Calculated properties

PBEsol+D3 gives a neutral vacant indium site (site 4 of 6) in In6P5Sb in P3m1, trigonal (36-atom cell) (remark: doubtful: the moment doesn't fit the electron count, so bands are partly filled on this k-mesh) a total spin moment per cell of 1.975 Bohr magnetons and a largest local spin magnetic moment μ_spin of 0.535 Bohr magnetons.
PBEsol+D3 predicts that AlGa4InS3Te3 in Cm, monoclinic (remark: doubtful: it includes the strain energy of another functional's geometry) has an E_mix (ref. In2Ga4Te3S3 and Al2Ga4Te3S3, both Cm) of -15.94 meV atom⁻¹.
PBEsol gives Ca2MgS2Te in Immm, orthorhombic a bulk modulus B0 of 56 GPa.
HSE06 predicts that indium substituting for molybdenum in MgMoN2 in P63/mmc, hexagonal (1 in 8) has a calculated HOMO-LUMO gap of 0.000 eV.
HSE06 predicts that GeO4Zr in I41/amd, tetragonal has a formation enthalpy of -2.65 eV/atom.
r2SCAN predicts that a (101) slab of Co2Ni2Pd in I4/mmm, tetragonal (10.0 Å film) has an electronic DOS in a window of about ±0.2 eV centered on the Fermi energy of 0.879 states/eV per atom, a spin polarization near the Fermi level of -66.97 % and a largest local spin magnetic moment μ_spin of 2.142 Bohr magnetons.
HSE06 gives TaNbNi2 in Imma a longitudinal wave speed cL in a polycrystal of 5.440 km s⁻¹, a shear sound speed (polycrystalline) of 2.776 km s⁻¹ and a Debye temperature from elastic wave velocities of 381.8 K.
PET-OMat-S (machine-learned potential) predicts that a neutral vacant scandium site (site 1 of 3) in As2Sc3 in Pnma, orthorhombic (40-atom cell, As-rich) has a defect formation energy of 0.34 eV.